Simulation summary

According to GGA-PBEsol, tellurium on the phosphorus site (next to 4 Ga) in orthorhombic ordered In$_{0.25}$Ga$_{0.75}$P (Amm2) (sublattice concentration 1/16) has a ΔE$_{sub}$ of 1.03 eV.